Computed values

Q: What does r2SCAN+rVV10 with HSE06 band edges give for Fm-3m ZrN(100) on F-43m BAs(110) (remark: this method failed a lab check: a barrier's change between two metals on one substrate)?
A: The barrier height Φ_Bn is 1.60 eV and the barrier height Φ_Bp is 0.150 eV.

Q: What does r2SCAN+rVV10 with HSE06 band edges give for Fm-3m Al(100) on P6322 SrTa4O11(10-12) (remark: this method failed a lab check: a barrier's change between two metals on one substrate)?
A: The barrier height Φ_Bn is 0.730 eV and the barrier height Φ_Bp is 4.18 eV.

Q: What does r2SCAN+rVV10 with HSE06 band edges give for the Y(0001)–ML GaSe interface (remark: the sheet didn't stay whole; this method failed a lab check: a barrier's change between two contacts, against spectra)?
A: The barrier height Φ_Bn is 1.95 eV and the barrier height Φ_Bp is 1.04 eV.

Q: What does r2SCAN+rVV10 with HSE06 band edges give for a tetragonal MnIr(112)/orthorhombic BaCu₂S₂(100) stack (remark: this method failed a lab check: a barrier's change between two metals on one substrate)?
A: The barrier height Φ_Bn is 1.17 eV and the barrier height Φ_Bp is 0.861 eV.

Q: What does r2SCAN+rVV10 with HSE06 band edges give for a hexagonal Nb₃Te₄(101̄0)/cubic InSb(110) stack (remark: this method failed a lab check: a barrier's change between two metals on one substrate)?
A: The barrier height Φ_Bn is -0.0999 eV and the barrier height Φ_Bp is 0.189 eV.

Task: estimate the r2SCAN+rVV10 with HSE06 band edges result for Fm-3m TiN(100) on F-43m Li2AgSb(100) (remark: this method failed a lab check: a barrier's change between two metals on one substrate).
Answer: barrier height Φ_Bn 0.907 eV and barrier height Φ_Bp -0.241 eV

Task: estimate the r2SCAN+rVV10 with HSE06 band edges result for a hexagonal Ti(0001)/SiO₂(100) (I4̄2d) stack, lattice match 2 (remark: this method failed a lab check: a barrier's change between two metals on one substrate).
Answer: barrier height Φ_Bn 2.48 eV and barrier height Φ_Bp 5.35 eV
In the lab, Ti on SiO2 (amorphous) shows a Schottky barrier for electrons of 2.7 eV (film, metal-SiO2-Si(100) tunnel diodes, oxide 2-4 nm, mean value, C-V curves).

Task: estimate the r2SCAN+rVV10 with HSE06 band edges result for a trigonal Ta₂C(0001)/cubic K₂SiF₆(111) stack (remark: this method failed a lab check: a barrier's change between two metals on one substrate).
Answer: barrier height Φ_Bn 4.74 eV and barrier height Φ_Bp 5.46 eV

Q: What does r2SCAN+rVV10 with HSE06 band edges give for Fm-3m Ni(100) on P4/nmm Ba2OTe(001) (remark: this method failed a lab check: a barrier's change between two metals on one substrate)?
A: The barrier height Φ_Bn is -0.192 eV and the barrier height Φ_Bp is 2.61 eV.

Q: What does r2SCAN+rVV10 with HSE06 band edges give for Pm-3m NdHg(100) on I-42m Cu2CdGeTe4(001) (remark: this method failed a lab check: a barrier's change between two metals on one substrate; 4f levels left out)?
A: The barrier height Φ_Bn is 0.373 eV and the barrier height Φ_Bp is 0.152 eV.

Q: What does r2SCAN with hybrid band edges give for amorphous Si0.8Y0.2O1.9 on GaN (remark: a learned potential made the glass; this method failed a lab check: barrier for electrons)?
A: The conduction band offset (insulator relative to the semiconductor) is 3.50 eV.

Q: What does r2SCAN+rVV10 with HSE06 band edges give for a CsCl-type ErMg(110)/cubic CeO₂(110) stack (remark: this method failed a lab check: a barrier's change between two metals on one substrate; 4f levels left out)?
A: The barrier height Φ_Bn is 0.727 eV and the barrier height Φ_Bp is 2.75 eV.

Task: estimate the r2SCAN+rVV10 with HSE06 band edges result for a fcc Cu(111)/hexagonal BN(0001) stack, lattice match 2 (remark: this method failed a lab check: a barrier's change between two metals on one substrate).
Answer: barrier height Φ_Bn 2.92 eV and barrier height Φ_Bp 2.60 eV

Task: estimate the r2SCAN+rVV10 with HSE06 band edges result for Pm-3m LuMg(100) on P63/mmc SrIn2P2(10-10) (remark: this method failed a lab check: a barrier's change between two metals on one substrate).
Answer: barrier height Φ_Bn 0.929 eV and barrier height Φ_Bp 0.0735 eV

Q: What does r2SCAN+rVV10 with HSE06 band edges give for a cubic Mo₃Si(110)/half-Heusler NbFeSb(110) stack (remark: this method failed a lab check: a barrier's change between two metals on one substrate)?
A: The barrier height Φ_Bn is 0.424 eV and the barrier height Φ_Bp is 0.832 eV.

Task: estimate the r2SCAN with HSE06 band edges result for a LaGe/SiGe(001) Schottky contact.
Answer: barrier height Φ_Bn 0.438 eV and barrier height Φ_Bp 0.596 eV